Within optB88-vdW, Cd3Sn3Se5Te (space group P3m1) (fixed Cd3Zn3Se5Te cell) is found to have a density of states within about 0.4 eV of the Fermi level of 0.305 states/eV per atom.
RhPt3 (space group Pm-3m) was studied in SCAN+rVV10, where its energy of formation equals -0.04 eV per atom.
Within SevenNet-0 (machine-learned potential), Zn2PbO4 (space group Cmmm) is found to have a bulk modulus of 123 GPa.
Within DFT-PBEsol, Ag2CuSbSe4 (space group I-4) is found to have a lowest optical phonon at the zone centre (negative if imaginary) of 21.26 cm⁻¹, a mean lattice thermal conductivity at 300 K of 0.611 W/(m K), a lattice thermal conductivity across the c axis at 300 K of 0.649 W/(m K), a lattice thermal conductivity along the c axis at 300 K of 0.536 W/(m K) and a mean lattice thermal conductivity at 300 K with a single isotope of each element of 0.612 W/(m K).